First-principles data

* clean NiAl(110) surface after uptake of 4.3 Cl atoms/nm², removal of one surface atom as Ni(g), 0.92 nm² slab cell: RPBE//r2SCAN+rVV10 (remark: not checked against measurements; an upper bound) E_removal (easiest site found, any ligands from the surface) 4.22 eV